Computed values

intermetallic NbHfGa6 (space group C2/m, No. 12) by GGA-PBEsol → N(E) within ~0.2 eV of E_F 0.222 states/eV per atom
Al2B2N3As (space group Pmm2) by r²SCAN+rVV10 → N(E) within ~0.2 eV of E_F 0.127 states/eV per atom
strontium nickel germanide (SrNi2Ge2) (space group I4/mmm, No. 139), using the LaNi2Ge2 cell parameters by WC → N(E) within ~0.2 eV of E_F 0.633 states/eV per atom
rhombohedral Sb (space group R-3m), -3% biaxial strain in the (10-10) plane by revPBE (remark: doubtful) → N(E) within ~0.2 eV of E_F 0.086 states/eV per atom